Computed values

Nb5Ge3C [P63/mcm] was studied in r²SCAN, where its net magnetic moment μ equals 0.0 μB per atom.
orthorhombic BaPuO₃ was studied in r²SCAN (remark: the magnetic order is undecided), where its net magnetic moment μ equals 0.8 μB per atom.
CsNa₂Br₃ [Immm] was studied in r²SCAN+rVV10, where its net magnetic moment μ equals 0.0 μB per atom.
Within r²SCAN, Li2La2Co15 [R-3m] is found to have a net magnetic moment μ of 1.3 μB per atom.
Within PBE, BaEr₂NiO₅ [Immm] (remark: 4f moments left out) is found to have a net magnetic moment μ of 0.0 μB per atom.
Within r²SCAN+U, Cs₃Ni₂O₅ [Cm] (remark: the magnetic order is undecided) is found to have a net magnetic moment μ of 0.1 μB per atom.
Li₁₁N₄ [P6̄m2] was studied in r²SCAN, where its net magnetic moment μ equals 0.1 μB per atom.
UO2 [Cmce] was studied in HSE06, where its net magnetic moment μ equals 0.0 μB per atom.
Within r²SCAN+U, SrPb3Mn4O4(BO3)4 [Pm] is found to have a net magnetic moment μ of 0.6 μB per atom.
Within r²SCAN+rVV10, ZnFe2Se4 [I-4] is found to have a net magnetic moment μ of 0.0 μB per atom.
Ti₆NiTe [Pm3̄] was studied in PBE, where its net magnetic moment μ equals 0.0 μB per atom.
sanbornite (BaSi₂O₅) was studied in r²SCAN, where its net magnetic moment μ equals 0.0 μB per atom.
KOsMoBr₆ [P3m1] was studied in r²SCAN, where its net magnetic moment μ equals 0.0 μB per atom.
Cs₂V₂HBr₅ [Ama2] was studied in r²SCAN+U, where its net magnetic moment μ equals 0.0 μB per atom.
Within r²SCAN, Sc₃ZrSi₄ [Pmm2] is found to have a net magnetic moment μ of 0.0 μB per atom.
Within r²SCAN, Si₂AsPH₂ [P2₁] is found to have a net magnetic moment μ of 0.0 μB per atom.
Li₂MnO₂ [Fdd2] was studied in r²SCAN, where its net magnetic moment μ equals 0.0 μB per atom.
Ba₄N₂Se [P2/m] was studied in r²SCAN, where its net magnetic moment μ equals 0.0 μB per atom.
Within r²SCANh, CaMgSn [F4̄3m] is found to have a net magnetic moment μ of 0.0 μB per atom.
LiAl3Sb2Te2 [P-4m2] was studied in r²SCAN+rVV10, where its net magnetic moment μ equals 0.0 μB per atom.
Within r²SCAN+rVV10, GdBrCl [P6₃mc] is found to have a net magnetic moment μ of 0.0 μB per atom.
NaBa2OsO6 [Fm-3m] was studied in HSE06, where its net magnetic moment μ equals 0.0 μB per atom. Experimentally, it has a saturation moment per atom of 0.02 μB (double perovskite).
Within r²SCAN+rVV10, PtI₂ [P4₁2₁2] is found to have a net magnetic moment μ of 0.0 μB per atom.
Within HSE06+D3, AlSeBr [Pca2₁] is found to have a net magnetic moment μ of 0.0 μB per atom.